| Compound | Space group | Case | Method | Volume per atom [Å^3/atom] |
|---|---|---|---|---|
| PbB2HfO6 | R-3 | - | LAK | 12.4 |
| Ti2W7 | P-3m1 | uniaxially strained by +1.2% along [1-100] | EAM (force field) | 16.4 |